Computed values

Within HSE06, a Zr$_{2}$O(110) slab (Pnnm, no. 58) (t$_{film}$ = 11.4 Å) is found to have a WF of 3.30 eV.
Within HSE12s, a (100) thin film of HfVGa (≈9-Å-thick layer with the outermost Ga substituted by Al, indices in the ordered crystal's lattice basis) is found to have a WF of 3.98 eV.
Within r2SCAN, a PtGaSi(100) slab (P4/nmm, no. 129) (t$_{film}$ = 10.2 Å) is found to have a WF of 4.77 eV.
Within PBEsol, a Sr$_{5}$Ca(010) slab (Pmmn, no. 59) (t$_{film}$ = 6.2 Å) is found to have a WF of 2.62 eV.
Within MS-B86bl, a Rb$_{4}$PtAs$_{2}$(11-20) slab (R-3m, no. 166) (t$_{film}$ = 8.7 Å) is found to have a WF of 2.06 eV.
Within r2SCAN, the (101) surface of Y5PtZn4 (P4/mmm) (10.4 Å film) is found to have a WF of 3.38 eV.
A (001) film of InSn2 (about 7 Å thick) was studied in sX-LDA, where its WF equals 4.13 eV.
Within MS0, the (110) surface of ZrAuGa (F-43m) (17.6 Å film) is found to have a WF of 3.91 eV.
Within r2SCAN, the (110) surface of MnRh2Al3 (P4/mmm) (8.3 Å film) (remark: doubtful) is found to have a WF of 4.76 eV.
Within HSE06, a CsVSe$_{3}$(110) slab (C222$_{1}$, no. 20) (t$_{film}$ = 12.9 Å) is found to have a WF of 4.02 eV.
Within PBEsol, the (110) surface of W3Cr2 (P4/mmm) (4.3 Å film) is found to have a WF of 4.74 eV.
Within vdW-DF3-opt2, a two-dimensional crystal of Hf$_{2}$Zr$_{3}$Se$_{4}$Te$_{6}$ (Cm, no. 8) (2L) is found to have a WF of 5.10 eV.
an IrIn$_{2}$(101) slab (I4/mcm, no. 140) (t$_{film}$ = 6.4 Å) was studied in PBEsol, where its WF equals 4.52 eV.
Within r2SCAN+SOC, a Zr$_{3}$Pt$_{3}$ZnAl$_{2}$(010) slab (Amm2, no. 38) (t$_{film}$ = 18.3 Å) is found to have a WF of 3.97 eV.
Within WC, the (10-10) surface of Au5Cu (P-62m) (17.0 Å film) is found to have a WF of 5.08 eV.
A (10-10) thin film of YPt$_{2}$Sn (thickness ≈ 12 Å, Ni substituted for the outermost Pt) was studied in HSE06, where its WF equals 3.38 eV.